According to GGA-PBEsol, the band of the O-H stretch of hydrogen-bonded OH bonded to Mo and Si (one mode per cell) at the reacting site before the step O-H* + O-MoOCl3* → (O)2MoOCl2* + HCl (earlier: MoOCl4 binds at O-H and loses Cl as HCl) on amorphous SiO2 with 4.1 OH per nm² (1.5 nm² cell) (remark: such values missed their lab check in r2SCAN+rVV10; one small patch, and a learned potential made the glass) has a harmonic frequency ω of 3299 1/cm.